DFT results

At the r²SCAN level, tetragonal TaNb₃Co₂Ni₂ (I4mm, tetragonal) (periodic 1/1 multilayer) shows a cell volume per atom of 14 Å^3/atom.
At the GGA-PBEsol level, monoclinic Ta₄Al₃Si₃ (P2/c, monoclinic) (periodic 2/2 multilayer) shows a density of states within about 0.4 eV of the Fermi energy of 0.417 states/eV per atom.